germanium monovacancy near the interface of GeO2 with the (001) face of germanium, depth 8.4 Å in Ge (interface 2), site coordinated by 4 Ge; TASK (remark: one site in one model; shallow levels aren't counted); equilibrium charge state at E_F = E_VBM of Ge -1 e; q at E_F = E_CBM of Ge -3 e